r²SCAN predicts that EuRhSi (I41md) has a V/N of 20.9 Å³/atom.